Calculated properties

DFT-PBE run on Cd5HgS3Se3 in Cm, monoclinic finished: formation energy per atom = -0.56 eV atom⁻¹